[DFT-PBEsol] Nb2Co7 (C2/m): near-Fermi-level density of states (DOS, window half-width ≈ 0.2 eV) = 1.490 states/eV per atom, electron spin polarization in an energy window around EF = -45.04 %, largest atomic spin magnetic moment = 0.928 μB